Computed values

C on Si's site with added F near the interface of nitrided SiO2 on the polar faces of 4H-SiC (interface 1, nitrided SiO₂ against the Si face ((0001)) of 4H-SiC, 5.8 Å into the 4H-SiC) was studied in hybrid DFT (HSE06) (remark: one site in one model; this method missed its lab check), where its C-13 Fermi-contact coupling constant of the atom with the highest spin density, charge state 0 equals 95.9 MHz.